Calculated properties

At the harmonic transition-state theory on r²SCAN+rVV10//rev-vdW-DF2 level, the reaction BBB* → B2* + B* on Al-terminated Al3Ta(110) (remark: the same calculation in rev-vdW-DF2 missed its lab check on barriers) shows a log10 k_fwd (s⁻¹) at 200 °C of -5.7, a log10 k_fwd (s⁻¹) at 300 °C of -2.4, a log10 k_fwd (s⁻¹) at 400 °C of -0.1 and a log10 of the site-normalized backward rate constant in s⁻¹ at unit coverages, 300 °C of 6.0.